the reaction Ru(MeCp)* → Ru(cyclo[C(CH2)CHCHCHCH])* + H* on Ru(0001) | rev-vdW-DF2 (remark: this method puts whole depositions too far uphill) | Δ_rE for separately adsorbed species: -0.07 eV
surface reaction SiH2Cl_ads → SiHCl_ads + H_ads on single-crystal Mo(321) | r²SCAN+rVV10//rev-vdW-DF2 (remark: not checked against measurements) | Δ_rE for separately adsorbed species: -0.43 eV